ωB97M-V//ωB97X-D3(BJ) predicts that gaseous MoCl(OEt) (name: chloro(ethoxo)molybdenum) has a molybdenum 4d content of the orbital vacated by vertical electron removal of 52 %, a molybdenum 5s content of the orbital vacated by vertical electron removal of 22 %, an oxygen 2p content of the orbital vacated by vertical electron removal of 14 %, a chlorine 3p content of the orbital vacated by vertical electron removal of 6 %, a residual weight of the vertically ionized orbital after projecting out the occupied free-atom shells of 5 % and an rms radius of the orbital vacated by ionization without geometry relaxation of 1.6 angstrom.